Simulation summary

r²SCAN shifted to the HSE06 gap gives Rb2FeTe3O12 [R-3m] a computed absorption onset energy minus bandgap of 0.15 eV, a direct-transition absorption onset at α = 10 × 10⁴ cm⁻¹ of 3.02 eV, an α<sub>direct</sub> at λ = 589 nm of 0.39 per μm and a maximum theoretical PV efficiency for a 0.5-micrometer-thick absorber (direct absorption only) of 23.7 %.